Cs2TeSe2 in Imm2; r2SCAN+rVV10; crystallographic density D$_x$ 4.94 g/cm^3; cohesion energy 2.91 eV/atom
SrYNi$_2$P$_2$ in P6$_3$/mmc; r²SCAN; crystallographic density D$_x$ 5.37 g/cm^3; energy relative to competing phases 18 meV per atom; cohesion energy 4.82 eV/atom; density of states at the Fermi level 0.35 per eV per atom